| Crystal | Space group | Case | Method | Remark | Result |
|---|---|---|---|---|---|
| Al<sub>2</sub>NP | Pmn2<sub>1</sub> | - | PET-OMat-S (machine-learned potential) | - | shear modulus (Hill average) 61.59 GPa; Young's modulus (Hill average) 155.8 GPa |
| Zr<sub>2</sub>LaNaO<sub>6</sub> | Pmma | - | r²SCAN | - | longest distance from O to its first shell of neighbours 2.347 Å |
| WS<sub>2</sub> | - | 2D sheet, isotropic in-plane strain of +1% | HSE06@PBE | - | computed band gap 2.16 eV |
| GdGa3O6 | Cm | - | MACE-MPA-0+D3(BJ) (machine-learned potential) | without LO-TO splitting | highest zone-center phonon frequency 686 cm-1 |
| CoNiSi4 | R-3m | -1.5% uniaxial strain along [0001] | GFN1-xTB (tight binding) | - | energy relative to the unstrained cell 1.413 meV/atom; uniaxial stress, positive in tension -2.076 GPa |
| LaRuFe2O6 | R3, #146 | - | PET-OMat-S (machine-learned potential) | without LO-TO splitting | highest zone-center phonon frequency 561 cm-1 |
| MgPbSeTe | P3m1 | - | revPBE | - | computed band gap 0.71 eV |
| HfNI | - | 2D sheet | revPBE | - | computed band gap 1.09 eV |
| TiPI | P3m1 | lattice fixed to that of ZrPI | LDA | - | computed band gap 0.92 eV |
| Nb<sub>2</sub>Ta<sub>2</sub>C<sub>3</sub>Si | R3m | uniaxially strained by +1.5% along [0001] | LDA | - | lattice constant a 3.092 Å; lattice constant c 35.91 Å; density 10.25 g/cm³; mean distance to the nearest neighbour 2.249 Å; shortest distance from Si to its first shell of neighbours 2.808 Å; longest distance from Si to its first shell of neighbours 3.092 Å |
| ordered Hf<sub>1.5</sub>Zr<sub>1.5</sub>SiO<sub>8</sub> | C2 | - | PBE | - | volume 10.9 Å³/atom |
| V<sub>2</sub>TiNbSi<sub>4</sub> | Pmmm | (010)-plane biaxial strain: +2% | PBE | - | density of states within about 0.2 eV of the Fermi level 0.738 states/eV per atom |